Simulation summary

formula; symmetry; system; method; result
monoclinic ScBAl2N4; Pm; -; PBE; average distance from the B site to its 4 nearest neighbors 1.719 Å
Sb2Se2Te; -; 2D form, in-plane εxx = εyy = +4.5%; HSE06@PBE; calculated band gap Eg 0.70 eV